Simulation summary

Q: What does r²SCAN+rVV10 give for one HCl molecule in glassy SiO₂ of low density (lowest-energy interstitial site of one cell, centre 3.22 Å from the nearest pristine host atom, shortest contact with the host H···O 1.97 Å, static configuration) (remark: the glass is a bond-switching model)?
A: The guest harm. vib. freq. (highest, glass fixed) is 2760 1/cm, the 2nd highest harmonic frequency of the guest (host atoms fixed) is 440 1/cm, the guest harm. vib. freq. (3rd highest, glass fixed) is 300 1/cm, the rigid-host harmonic frequency ω of guest mode 4 (in descending order of frequency) is 100 1/cm, the rigid-host harmonic frequency ω of guest mode 5 (in descending order of frequency) is 60 1/cm and the rigid-host harmonic frequency ω of guest mode 6 (in descending order of frequency) is 30 1/cm.